Computed values

* diamond cubic elemental silicon, Au$_{\mathrm{Si}}$ center, charge +1, spin 1, about Cs symmetry, nucleus: Si with 3 Si at 2.34 to 2.35 Å and 1 Au at 2.44 Å, 2.44 Å from the atom with the most spin: r²SCAN on HSE06 geometries (remark: the ground state is unsure; the isotropic part lacks core polarization) isotropic hyperfine interaction with the ²⁹Si nucleus -46.2 MHz, b(²⁹Si) (A∥ = a + 2b) -15.8 MHz